Computed values

According to LAK on r2SCAN geometries, an H atom (of a hydroxyl; nearest O at 0.995 and 1.76 Å; its O has Ga at 1.86 Å (which has 4 O), In at 2.19 Å (6 O)) at interstitial H (charge +1; as a hydroxyl; nearest metals Ga at 2.5 Å, In at 2.7 Å, Zn at 2.8 Å, Ga at 3.1 Å and In at 3.1 Å) in amorphous In-Ga-Zn oxide (In:Ga:Zn = 3:2:1) (remark: such values missed their lab check, which had only other elements; a learned potential made the glass; includes a lasting rearrangement of the glass) has a ²H quadrupole coupling C_Q (eQV_zz/h) of 0.208 MHz and an EFG asymmetry parameter η of 0.07.
According to DFT-r2SCAN, an H atom (neighbours Ga at 1.77 Å (which has 3 O), In at 1.86 Å (5 O); nearest O at 2.51 and 2.54 Å) at an O vacancy holding one H (charge -1; as H on metal; the missing O was bonded to 1 In and 2 Ga; nearest metals Ga at 1.3 Å, Ga at 2.0 Å, In at 2.2 Å, Ga at 3.5 Å and Ga at 3.6 Å) in amorphous oxide of In and Ga in the atomic ratio 1:5 (remark: such values missed their lab check, which had only other elements; a learned potential made the glass; metals trap two of the electrons, and in HSE06 such forms are almost never as stable as charge +1) has a ²H quadrupole coupling C_Q (eQV_zz/h) of 0.054 MHz and an EFG asymmetry parameter η of 0.40.